Calculations on the (110) Co2GaAl surface in Fm-3m, cubic (6.0 Å film) with HSE06 hybrid DFT (remark: doubtful: the cells may be in different spin or electronic states, so their differences needn't come from the stated change) yield a work function of 4.65 eV.
Calculations on the (0001) Ir2In3 surface in P-3m1, trigonal (22.0 Å film) with GGA-PBEsol yield a work function of 4.32 eV.